Computed values

bixbyite In2O3 (space group Ia-3), pair made of a substitutional Ge impurity at the In site and a substitutional Zn impurity at the In site, charge +1, spin 1/2, on the In site with 6 O at a mean 2.18 Å and the In site with 6 O at a mean 2.19 Å, about C1 symmetry, nucleus: In with 6 O at 2.14 to 2.26 Å, 4.71 Å from the atom with the most spin by r2SCAN on HSE06 geometries (remark: a lower, rearranged state exists; the isotropic part lacks core polarization) -> A_iso(¹¹⁵In) -111 MHz, ¹¹⁵In anisotropic HF coupling A_aniso (A∥ = A_iso + 2A_aniso) 2.93 MHz